Calculated properties

The (100) surface of InGa2N2As (Imm2) (6.9 Å film) was studied in r²SCAN, where its DOS within ~0.2 eV of E_F equals 0.046 states/eV per atom.

Se-site Te (Te_Se) (site 5 of 5) in MgZn5SSe5 (Pm, no. 6) (1 out of 10) was studied in EV93, where its calculated largest energy gap near the Fermi level equals 1.956 eV and its calculated energy gap between occupied and unoccupied states equals 1.956 eV.

Within TM, MgCu2GeTe4 (I-42m) is found to have a calculated largest energy gap near the Fermi level of 0.288 eV and a calculated energy gap between occupied and unoccupied states of 0.288 eV.

ScNiSn (P-62m, no. 189) was studied in PBEsol+DMFT, where its largest paramagnetic-state d-shell local moment at long times equals 0.047 μ_B, its largest instantaneous d-shell moment m_inst equals 0.994 μ_B and its quasiparticle mass enhancement factor m*/m_b equals 1.111.